Task: estimate the DFT-r2SCAN result for a Zn atom (bonded to 4 O; 3.51 Å from the defect) at an O vacancy holding one H (charge -1; as H on metal; the missing O was bonded to 2 In and 1 Zn; nearest metals Zn at 1.4 Å, Ga at 1.5 Å, In at 2.4 Å, Zn at 2.9 Å and Zn at 3.5 Å) in InGaZnO4 quenched into the amorphous state at 3 K ps⁻¹ (remark: such values missed their lab check; a learned potential made the glass; metals trap two of the electrons, and in HSE06 such forms are almost never as stable as charge +1).
Answer: ⁶⁷Zn quadrupole coupling C_Q (eQV_zz/h) 32.9 MHz and quadrupole asymmetry parameter η 0.46